Simulation summary

| Formula | Symmetry | Functional | Remark | Energy relative to the composition-weighted average of Ti<sub>3</sub>MoN<sub>4</sub> and Hf<sub>3</sub>MoN<sub>4</sub> in their R-3m forms [meV atom⁻¹] |
|---|---|---|---|---|
| Hf3Ti3Mo2N8 | P2/m | r²SCAN | doubtful: the cell and its end members may not have kept one structure | 12.84 |